Simulation summary

1. MgGaAlO4 (Imma, no. 74): DFT-r2SCAN magnetic moment 0.00 μB/atom
2. Ba4P2Te (R-3m, no. 166): r²SCAN+rVV10 magnetic moment 0.00 μB/atom
3. CsReC2 (Fd-3m, no. 227): DFT-PBE magnetic moment 0.00 μB/atom
4. Li2MnO2 (P42/nmc, no. 137): DFT-r2SCAN magnetic moment 0.00 μB/atom
5. KNaLaNbO5 (P4/nmm): r²SCAN+rVV10 magnetic moment 0.00 μB/atom
6. KLi2Sb (R-3m, no. 166): r²SCANh magnetic moment 0.00 μB/atom
7. scheelite-type potassium perrhenate: DFT-r2SCAN magnetic moment 0.00 μB/atom
8. RbCuTa2Te5 (P21/m): DFT-r2SCAN magnetic moment 0.00 μB/atom
9. KSc2InSe4 (C2/m, no. 12): r²SCAN+rVV10 magnetic moment 0.00 μB/atom
10. Ca3SnS4 (Pmn21, no. 31): DFT-r2SCAN magnetic moment 0.00 μB/atom
11. Sc2PtSn (Fm-3m, no. 225): DFT-r2SCAN magnetic moment 0.00 μB/atom
12. TaSiSe (P4/nmm, no. 129): DFT-r2SCAN magnetic moment 0.00 μB/atom
13. In2TeS2 (Cmc21, no. 36): r²SCAN+rVV10 magnetic moment 0.00 μB/atom
14. CuNi2Cl7 (P2/c, no. 13): DFT-r2SCAN magnetic moment 0.20 μB/atom
15. LuPaPt2 (Amm2, no. 38): DFT-PBEsol magnetic moment 0.00 μB/atom
16. RbAgF2 (Pa-3, no. 205): DFT-r2SCAN magnetic moment 0.00 μB/atom